tetragonal MgPd4Zn3 (P4/mmm, No. 123) by mBEEF (remark: doubtful: it includes the strain energy of another functional's geometry) => formation energy from the elements -0.67 eV/atom
tetragonal Ru4Au5 (I4/mmm, No. 139) by MACE-MPA-0 (machine-learned potential) => formation energy from the elements 0.29 eV/atom